Computed values

| formula | system | functional | remark | surface reaction barrier from the adsorbed reactant, E_act [eV] | transition state energy with respect to the isolated reactants [eV] | reverse barrier [eV] | overall reaction barrier, maximum energy rise from any state to a subsequent state [eV] |
|---|---|---|---|---|---|---|---|
| α-cristobalite SiO2(101) surface with a single-silanol density of 4.9 nm⁻² | reaction O-H* + VO(OiPr)3 → O-V(OH)(OiPr)3* (addition across a double bond), in-plane supercell area 1.63 nm² | r2SCAN+rVV10 | not checked against measurements | 1.04 | -0.27 | 0.44 | 1.04 |